Q: What does r2SCAN ΔSCF give for the N-F pair (N_S–F_S) in 2H-molybdenum disulfide (2H polytype, at the measured lattice, charge 0, atom: Mo with 1 N at 1.98 Å, 1 F at 2.27 Å and 4 S at 2.39 to 2.40 Å, 2.0 Å from the defect) (remark: such values missed their lab check, which had only other elements)?
A: The core-level Mo 3d binding-energy shift (relative to the perfect crystal) is 0.34 eV, the initial-state part of the Mo 3d shift (relative to the perfect crystal) is 0.35 eV and the final-state (screening) part of the Mo 3d shift (relative to the perfect crystal) is -0.01 eV.